DFT results

1. Ga1 O3 Sc1 (R-3, #148): DFT-PBE (remark: doubtful: it includes the strain energy of another functional's geometry) formation energy referenced to the R-3 phases of Ga2O3 and Sc2O3 -4.643 meV atom⁻¹
2. ScGa3O6 (R-3): DFT-PBE (remark: doubtful: it includes the strain energy of another functional's geometry) formation energy referenced to the R-3 phases of Ga2O3 and Sc2O3 19.76 meV atom⁻¹